When the (100) surface of Pt2Si [I4/mmm] (4.0 Å film) is calculated with WC, the electron work function is 5.4 eV. In experiments on Pt2Si (I4/mmm), the work function is 5.6 eV.

When a (001)-oriented surface of Ta2NbC3 [Immm, orthorhombic] (4.8 Å film) is calculated with GGA-PBEsol, the electron work function is 4.4 eV.

When a (001)-oriented surface of marcasite-type chromium diantimonide (4.7 Å film) is calculated with r2SCAN meta-GGA (remark: not the ground state), the electron work function is 4.2 eV.

When the point defect Sb_{Ge} in a sheet of SiGeS2Se2 (25% Sb) is calculated with PBE+D3 (remark: doubtful: the k-mesh, or the interpolation on it, may be too coarse), the electron work function is 5.2 eV.

We ran AM05 on a (100)-oriented surface of Ni2InSb [Pmn2_1, orthorhombic] (7.7 Å film) and found that its electron work function is 4.4 eV.

We ran r2SCAN meta-GGA on the point defect Se_{As} in a sheet of In2AsBi (25% Se) (remark: doubtful) and found that its electron work function is 4.2 eV.

When a (100)-oriented surface of petříčekite (copper diselenide) (7.5 Å film) is calculated with PBE+D3(BJ), the electron work function is 4.9 eV.

We ran GGA-PBEsol on the (111) surface of L12 MnPt3 [Pm-3m] (11.3 Å film) and found that its electron work function is 5.3 eV.